Computed values

When Mg<sub>4</sub>N<sub>2</sub>BrI (R-3m) is calculated with PET-MAD-S 1.6 (machine-learned potential), the volume per atom is 16.4 Å³/atom.
When Ge<sub>6</sub>SiC (P3m1) ((0001) plane strained biaxially by +0.75%) is calculated with DFT-HSE06, the volume per atom is 20.0 Å³/atom.
When intermetallic AgCu<sub>8</sub> (I4/mmm) is calculated with GFN1-xTB (tight binding), the volume per atom is 14.6 Å³/atom.
When silver mercury tin sulfide (Ag<sub>2</sub>HgSnS<sub>4</sub>) (I-42m) (uniaxial [001] strain of -1%) is calculated with DFT-PBEsol, the volume per atom is 23.9 Å³/atom.
When Pt<sub>3</sub>TeS<sub>5</sub> (Cm) is calculated with HSE06+D3(BJ), the volume per atom is 18.3 Å³/atom.
When BaSr<sub>5</sub>Si<sub>2</sub>O<sub>10</sub> (Fmm2) is calculated with PET-OMAD-S (machine-learned potential), the volume per atom is 14.5 Å³/atom.
When Ir2Al2Ge (P-3m1) is calculated with HISS, the volume per atom is 15.3 Å³/atom.
When intermetallic TaW<sub>4</sub>Mo (Cmm2) is calculated with MACE-MPA-0 (machine-learned potential), the volume per atom is 16.3 Å³/atom.